Simulation summary

| Compound | Space group | Functional | Result |
|---|---|---|---|
| Er3 Li4 Pr1 Te8 | R-3m | r2SCAN+rVV10 shifted to the HSE06 gap | refractive index in the long-wavelength limit 2.78; high-frequency dielectric constant 7.74; real refractive index (589 nm) 3.19; long-wavelength Δn 0.137; birefringence at a wavelength of 589 nm 0.278; photon energy at which the direct absorption coefficient reaches 1 μm⁻¹ 2.60 eV |
| As2 Cu1 Fe2 H2 O10 | P-1 | r2SCAN+U | computed band-gap energy 2.2 eV |
| Cs2 Np1 Pb1 S4 | P2/m | r2SCAN+rVV10 shifted to the HSE06 gap | refractive index at 589 nm nearly normal to the ab plane 2.36; n(589 nm) at 3° from the a axis 2.67; b-axis refractive index at 589 nm 2.71 |
| Al1 Sr5 | P4/mmm | DFT-r2SCAN | K_0 16 GPa |